First-principles data

AlYTeO6 (P-31c, trigonal), Mg_Y, in the growth regime where the defect forms most readily by r²SCAN with HSE06 band edges (remark: further charges may be stable) => formation energy for E_F in the middle of the band gap 1.02 eV
Rh7Zr3Si4 (C2/m, monoclinic), (001) face, Rh-terminated, with Zr beneath by r2SCAN => workfunction 4.0 eV
rhombohedral Sb2Te3 (R-3m, rhombohedral), Sb_i, in the growth regime where the defect forms most readily by r²SCAN+rVV10 with HSE06 band edges => formation energy (charge +3, Fermi level at VBM) 1.29 eV, formation energy (charge +1, Fermi level at VBM) 2.05 eV, formation energy (charge 0, Fermi level at VBM) 2.10 eV, formation energy (charge -1, Fermi level at VBM) 2.15 eV
ZrPbO3 (I4/mcm, tetragonal), (001) face, PbO-terminated, with ZrO2 beneath, from the bulk band edges by r2SCAN => ionisation energy 5.6 eV